Bi2MgSnO6 in P21/c was studied in r2SCAN, harmonic, where its lowest optical phonon at Γ (negative if imaginary) by r2SCAN equals 48 cm⁻¹, its highest phonon at Γ without the LO shift by r2SCAN equals 611 cm⁻¹, its lowest phonon among the waves that double the cell (negative if imaginary) by r2SCAN equals 31 cm⁻¹, its most imaginary phonon (negative, or 0 if there is none) by r2SCAN equals 0 cm⁻¹, its top of the phonon spectrum by r2SCAN equals 622 cm⁻¹ and its mean phonon frequency by r2SCAN equals 296 cm⁻¹.
The (0001) surface of ZnGa10O16 in R3m was studied in DFT (r2SCAN), where its surface energy equals 0.9 J/m².
Within a fit to the RPA's screening (on r2SCAN's bands), orthorhombic La$_{4}$O$_{4}$SeS$_{2}$ in Amm2, orthorhombic is found to have an inverse range of the screening of 1.31 Å⁻¹.
orthorhombic Cu$_{2}$Ir$_{4}$B$_{3}$ in Amm2, orthorhombic was studied in Ziman's formula (on r2SCAN's electron-phonon coupling, with PBEsol's spin-orbit correction), where its rise of the phonon-limited resistivity with temperature at 300 K in r2SCAN, with any correction for spin-orbit coupling equals 0.399 % per K.